Simulation summary

Compound, Space group, Case, Method, Remark, Ionization potential [eV]
Sm2Ta2O7Cl2, No. 12, "(010) face, top layer Sm2Ta2O7Cl2, then Sm2Ta2O7Cl2, from the bulk band edges", DFT-HSE06, 4f levels left out, 7.4
SrAg2TiS4, No. 23, "(010) face, top layer 2 S, then SrAg2Ti, from the bulk band edges", DFT-r2SCAN, -, 5.1